First-principles data

r2SCAN+rVV10 gives a K<sub>As</sub> center in As<sub>2</sub>Se<sub>3</sub> (#12) (on the 4i site with 3 Se neighbours at a mean 2.47 Å) a d<sub>min</sub>(K–Se), q = 0 of 3.07 Å, an off-centre displacement of the K atom at charge 0 of 0.54 Å, a d<sub>min</sub>(K–Se), q = -2 of 3.10 Å and an off-centre displacement of the K atom at charge -2 of 0.77 Å.